DFT results

DFT (r2SCAN) predicts that VCoNiZn (P4mm) has an ε1 at 633 nm of 5.9 and an imaginary permittivity ε″ at 633 nm of 25. GW (G₀W₀@r²SCAN) gives In3AsS3 (Cm) a calculated smallest direct gap of 1.57 eV, a quasiparticle residue at the top of the valence band of 0.75, a Z_CBM of 0.79, a calculated energy gap including spin-orbit interaction of 1.50 eV and a calculated spin-orbit-corrected direct band-gap energy of 1.57 eV.